compound  symmetry  system  method  remark  result
Al₃Ga₂I₉S  P1̄, no. 2  -  Meep, on r2SCAN with the gap of HSE06  -  wire-grid extinction ratio (ER) at λ = 193 nm 48.1 dB; WGP transmittance at 193 nm 27 %
KO₆Sb₂Ta  Pa3̄, no. 205  gap: G0W0, wavelength: 193, period: 100, width: 30, height: 150  Meep, on r2SCAN with the gap of G₀W₀@r2SCAN  -  wire-grid extinction ratio (ER) at λ = 193 nm 33.7 dB; WGP transmittance at 193 nm 25 %
SrBi2O4  C2/c  -  Meep, on r2SCAN with the gap of HSE06  -  wire-grid extinction ratio (ER) at λ = 193 nm 42.0 dB; WGP transmittance at 193 nm 28 %
orthorhombic perovskite NaO₃Ta  Pnma, no. 62  gap: HSE06, wavelength: 193, period: 100, width: 30, height: 150  an index that was given by hand  with an index that was given by hand  wire-grid extinction ratio (ER) at λ = 193 nm 53.4 dB; WGP transmittance at 193 nm 27 %; film n at 193 nm 2.22; extinction coefficient k of the film at 193 nm 1.19
NaO₆SbTi₂  R3, no. 146  -  Meep, on r2SCAN with the gap of HSE06  -  wire-grid extinction ratio (ER) at λ = 193 nm 32.0 dB; WGP transmittance at 193 nm 26 %
As₂CdCl₂  R3̄m, no. 166  -  Meep, on r2SCAN with the gap of HSE06  -  wire-grid extinction ratio (ER) at λ = 193 nm 29.1 dB; WGP transmittance at 193 nm 28 %
Ba₂OTe  P4/nmm, no. 129  -  Meep, on r2SCAN+rVV10 with the gap of HSE06  -  wire-grid extinction ratio (ER) at λ = 193 nm 29.5 dB; WGP transmittance at 193 nm 27 %
CdIn7Ga2ON9  P1  -  Meep, on r2SCAN with the gap of HSE06  a lower bound  wire-grid extinction ratio (ER) at λ = 193 nm 64.4 dB
V₂WO₆ (vanadium tungsten oxide)  P4₂/mnm, no. 136  -  Meep, on r2SCAN+U with the gap of HSE06  -  wire-grid extinction ratio (ER) at λ = 193 nm 34.1 dB; WGP transmittance at 193 nm 27 %
OSeSrZn  R3m, no. 160  gap: G0W0, wavelength: 193, period: 100, width: 30, height: 150  Meep, on r2SCAN with the gap of G₀W₀@r2SCAN  -  wire-grid extinction ratio (ER) at λ = 193 nm 35.6 dB; WGP transmittance at 193 nm 24 %
CaGeN₂  I4̄2d, no. 122  -  Meep, on r2SCAN with the gap of HSE06  -  wire-grid extinction ratio (ER) at λ = 193 nm 37.7 dB; WGP transmittance at 193 nm 18 %
ordered In₀.₈Ga₀.₂N  P2₁, no. 4  -  Meep, on r2SCAN with the gap of HSE06  -  wire-grid extinction ratio (ER) at λ = 193 nm 45.0 dB; WGP transmittance at 193 nm 27 %
Cl₂OPd₂  I4₁/amd, no. 141  gap: G0W0, wavelength: 193, period: 100, width: 30, height: 150  Meep, on r2SCAN with the gap of G₀W₀@r2SCAN  -  wire-grid extinction ratio (ER) at λ = 193 nm 31.7 dB; WGP transmittance at 193 nm 28 %
GdScWO₆ (gadolinium scandium tungsten oxide)  Pna2₁, no. 33  -  Meep, on r2SCAN with the gap of HSE06  -  wire-grid extinction ratio (ER) at λ = 193 nm 42.3 dB; WGP transmittance at 193 nm 27 %
BaFe₂S₃ (barium iron sulfide)  Pmc2₁, no. 26  gap: HSE06, wavelength: 193, period: 100, width: 30, height: 150  Meep, on r2SCAN with the gap of HSE06  -  wire-grid extinction ratio (ER) at λ = 193 nm 41.4 dB; WGP transmittance at 193 nm 27 %
As₂Ge₂S₇  P1̄, no. 2  -  Meep, on r2SCAN with the gap of HSE06  -  wire-grid extinction ratio (ER) at λ = 193 nm 34.7 dB; WGP transmittance at 193 nm 24 %
LaSSbTh  R3m, no. 160  gap: HSE06, wavelength: 193, period: 100, width: 30, height: 150  Meep, on r2SCAN  -  wire-grid extinction ratio (ER) at λ = 193 nm 25.9 dB; WGP transmittance at 193 nm 28 %
ScZrFe4  F-43m  -  Meep, on r2SCAN  -  wire-grid extinction ratio (ER) at λ = 193 nm 11.4 dB; WGP transmittance at 193 nm 27 %
orthorhombic N₂SnZn  Pna2₁, no. 33  gap: G0W0, wavelength: 193, period: 100, width: 30, height: 150  Meep, on r2SCAN+rVV10 with the gap of G₀W₀@r2SCAN  -  wire-grid extinction ratio (ER) at λ = 193 nm 35.6 dB; WGP transmittance at 193 nm 26 %
AuS (gold sulfide)  C2/m, no. 12  -  Meep, on r2SCAN with the gap of HSE06  -  wire-grid extinction ratio (ER) at λ = 193 nm 30.1 dB; WGP transmittance at 193 nm 27 %
Ba2CuReN4  P21/m  -  Meep, on r2SCAN with the gap of HSE06  -  wire-grid extinction ratio (ER) at λ = 193 nm 33.0 dB; WGP transmittance at 193 nm 28 %
Ag₂NbO₆Sb  R3, no. 146  -  Meep, on r2SCAN with the gap of HSE06  -  wire-grid extinction ratio (ER) at λ = 193 nm 24.3 dB; WGP transmittance at 193 nm 33 %
Li₄WO₅ (lithium tungsten oxide)  P1̄, no. 2  -  Meep, on r2SCAN+U with the gap of HSE06  -  wire-grid extinction ratio (ER) at λ = 193 nm 37.0 dB; WGP transmittance at 193 nm 25 %
Zn₇CrSn₄N₁₂ (zinc chromium tin nitride)  Pmn2₁, no. 31  gap: HSE06, wavelength: 193, period: 100, width: 30, height: 150  Meep, on r2SCAN with the gap of HSE06  -  wire-grid extinction ratio (ER) at λ = 193 nm 41.8 dB; WGP transmittance at 193 nm 27 %